Simulation summary

With r2SCAN+rVV10, we obtain for a Si dangling bond (backed by two Si and one Ge, a centre of the Pb family) near the interface of SiO2/Si0.75Ge0.25(001) strained to Si (0.9 Å into the Si0.75Ge0.25 from interface 1, total charge 0, reaction: Si-H + H2S → Si-SH + H2) (remark: one path at one site in one model; the products have a lower arrangement; not checked against measurements) a reverse barrier of 1.04 eV.
Calculations on the reaction HfCl4 → HfCl3* + Cl* (dissociative adsorption) on bare α-quartz SiO2(0001), closed by siloxane bridges (1.44 nm² cell) with r2SCAN+rVV10 (remark: this method missed its lab check on barriers; a lower path may exist; another bond may react more easily; may be largely strain; the saddle may be that of another motion) yield a reverse barrier of 0.56 eV.
With r2SCAN+rVV10, we obtain for the etch step (*Ge)GeF3 + HF(g) + NH3(g) → *GeH + GeF4(g) + NH3(g) (HF breaking the last Ge-Ge back bond, with NH3 as the proton's relay; once the site has reacted with 2 HF) on H-terminated Ge(100)-(2×1) (one H per dimer atom) (1.28 nm² cell) (remark: this method missed its lab check on barriers; a higher saddle may lie on the way; may include the relief of strain in an etched pit; the saddle covers only part of the step) a reverse barrier (from an intermediate) of 0.53 eV.
Calculations on the reaction AlCl3 → AlCl2* + Cl* (dissociative adsorption) on bare HfO2(-111) (monoclinic) (1.31 nm² cell) with r2SCAN+rVV10 (remark: this method missed its lab check on barriers; a higher saddle may lie on the way; the saddle covers only a later part of the step; the saddle covers only part of the step) yield a reverse barrier of 0.45 eV.